First-principles data

When Zn$_4$Mg$_2$Se$_4$TeS [Cm] is calculated with DFT-LDA, the electron effective mass is 0.12 m₀.

When CdCN$_2$ [R$\bar{3}$m] (applied [11$\bar{2}$0]–[1$\bar{1}$00] shear of +1.2%) is calculated with GGA-PBEsol, the E$_{strain}$ is 0.171 meV atom⁻¹ and the τ is 0.349 GPa.

We ran GGA-PBEsol on NiAlCu$_2$ [I$\bar{4}$m2] (remark: without LO-TO splitting) and found that its highest Γ-point phonon frequency is 315 1/cm.

We ran DFT-LDA on VWS2Te2 [P3m1] and found that its calculated energy gap is 0.00 eV.

We ran DFT-LDA on SrMgCu$_2$Zn$_2$ [P$\bar{3}$m1] (remark: doubtful: it includes the strain energy of another functional's geometry) and found that its formation energy is -0.15 eV atom⁻¹.

When MgHg$_3$SeTe$_3$ [R3m] is calculated with HSE, the calculated direct band gap is 0.704 eV.

We ran RS-DDH+SOC on Pb$_2$Sn$_2$HgS$_5$ [Cm] (+1.5% (010) biaxial strain, out-of-plane dimension fixed) and found that its calculated energy gap is 0.86 eV.

When ordered BaGe$_{1.5}$Si$_{0.5}$ [P$\bar{6}$m2] is calculated with PET-OMAD-S (machine-learned potential) (remark: without LO-TO splitting), the highest Γ-point phonon frequency is 270 1/cm.

When NaAlO$_2$ [I$\bar{4}$2d] is calculated with GGA-PBEsol, the calculated energy gap is 4.05 eV.

When NiAu$_4$Ag [P4/mmm] is calculated with r²SCAN, the lowest zone-center optical phonon frequency (negative if imaginary) is 45.93 1/cm.

When Fr$_3$HBrCl [C2/m] is calculated with HSE, the electron effective mass is 0.43 m₀.

We ran r2SCAN+D3(BJ) on ScAsS4 [P-1] and found that its electron effective mass is 1.00 m₀.

When In$_2$GaP$_3$ [P3m1] is calculated with DD-RSH-CAM, the calculated energy gap is 1.27 eV.

When Tl$_3$Ga$_3$SeS$_2$Te$_3$ [P1] (external pressure of 3 GPa) is calculated with rVV10, the lattice constant a is 6.037 angstrom, the length of lattice vector b is 6.397 angstrom, the length of lattice vector c is 8.779 angstrom, the ρ$_{calc}$ is 7.220 g/cc, the nearest-neighbor distance averaged over all atoms is 2.577 angstrom and the shortest S–neighbor distance in the first coordination shell is 2.285 angstrom.

We ran GGA-PBEsol on ZnNiSb2 [P-3m1] and found that its volume is 19.2 Å3/atom.

We ran GGA-PBEsol on NiAlAs [F-43m] (on the lattice of NiAlP) and found that its DOS within ~0.2 eV of E$_F$ is 0.201 states/eV per atom, its ⟨v$_F$⟩ is 5.761 10⁵ m/s and its highest spin moment of any atom is 0.000 Bohr magnetons.

We ran vdW-DF3-opt2 on MgAl$_2$Se$_4$ [R$\bar{3}$m] and found that its calculated direct band gap is 1.024 eV.

We ran PET-OMAD-S (machine-learned potential) on SrMg$_5$As$_4$ [P$\bar{3}$m1] (remark: without LO-TO splitting) and found that its highest Γ-point phonon frequency is 278 1/cm.

We ran PET-OMat-S (machine-learned potential) on In$_5$N$_4$P [R3m] (uniaxial strain ε = -2.25% along [0001]) (remark: without LO-TO splitting) and found that its highest Γ-point phonon frequency is 544 1/cm.

We ran GGA-PBEsol on TiTaWCu [F$\bar{4}$3m] (remark: without LO-TO splitting) and found that its highest Γ-point phonon frequency is 241 1/cm.

When SnSi2Ge3 [I-4m2] is calculated with r²SCAN, the lattice constant a is 4.048 angstrom, the length of lattice vector c is 17.25 angstrom, the ρ$_{calc}$ is 4.616 g/cc, the nearest-neighbor distance averaged over all atoms is 2.454 angstrom, the shortest Ge–neighbor distance in the first coordination shell is 2.424 angstrom and the longest Ge–neighbour distance in the first coordination sphere is 2.595 angstrom.

We ran r²SCAN on NaLi$_2$InP$_2$ [P$\bar{3}$m1] and found that its formation energy is -0.48 eV atom⁻¹.

When CdSnAsSb [I2$_1$2$_1$2$_1$] is calculated with BEEF-vdW (remark: doubtful: it includes the strain energy of another functional's geometry), the formation energy is -0.05 eV atom⁻¹.

When Ga$_7$P$_6$Sb [R3m] (in the In$_7$P$_6$Sb lattice) is calculated with SevenNet-l3i5 (machine-learned potential), the lowest zone-center optical phonon frequency (negative if imaginary) is 35.71 1/cm.

We ran rVV10 on orthorhombic HgO (+2% (001) biaxial strain, out-of-plane dimension fixed) (remark: doubtful: two programs disagree under rVV10) and found that its E$_{strain}$ is 4.887 meV atom⁻¹.

When TiSi$_2$C$_3$ [P3m1] is calculated with GGA-PBEsol (remark: without LO-TO splitting), the highest Γ-point phonon frequency is 816 1/cm.

When Fe$_3$PbSb$_2$ [P$\bar{6}$m2] is calculated with AM05, the magnetic moment is 1.27 μB per atom.

We ran rVV10 on SrSb$_2$O$_4$ [C2/m] and found that its lowest zone-center optical phonon frequency (negative if imaginary) is 43.38 1/cm.

We ran HSE on Mg4S2SeTe [R3m] and found that its calculated energy gap is 2.24 eV.

When H4SnP2F2 [C2/m] (-3% biaxial strain in the (001) plane, other dimensions held) is calculated with HSE06+D3(BJ) (remark: without LO-TO splitting), the highest Γ-point phonon frequency is 2538 1/cm.

We ran HSE12 on In$_4$GeS$_3$ [I4/mmm] (uniaxial strain ε = +2% along [100]) and found that its DOS within ~0.2 eV of E$_F$ is 0.213 states/eV per atom, its E$_{strain}$ is 2.334 meV atom⁻¹ and its uniaxial tensile stress (negative in compression) is 1.555 GPa.

When TiC [P6/mmm] is calculated with DFT-LDA, the calculated energy gap is 0.00 eV.